ordered In₀.₈Al₀.₂Sb₀.₄P₀.₆ (No. 8) by DFT-r2SCAN → hole mass (harmonic mean over directions) 0.146 m_e, highest zone-centre vibration of the computed cell 405.9 cm⁻¹, energy of mixing from In4AlSb5 and In4AlP5 in the Imm2 structure 35.47 meV/atom
CGe₂Pt₃Ti₃ (No. 119) by TASK → hole mass (harmonic mean over directions) 0.506 m_e